Formula	Case	Method	Remark	Theoretical band gap under an applied electric field of 2 V/nm [eV]
3-layer stack of BN in Ab Ca Ab stacking	sites lettered from the bottom, anions in capitals, in an applied vertical field D/ε0, positive upward, atoms held fixed	DFT (LDA)	not checked against measurements	4.086
α-In2Se3-type monolayer of In2Se3 in its polar form	the polar form is taken with its fourfold metal below and sixfold above, in an applied vertical field D/ε0, positive upward, atoms held fixed	DFT-PBEsol	not checked against measurements	0.732
2-QL In2S3 film (α-In2Se3 prototype) with AcBbA–BcCaB stacking and a tetrahedral–tetrahedral interface	sites lettered from the bottom, anions in capitals, in an applied vertical field D/ε0, positive upward, atoms held fixed	r2SCAN+rVV10	not checked against measurements	1.173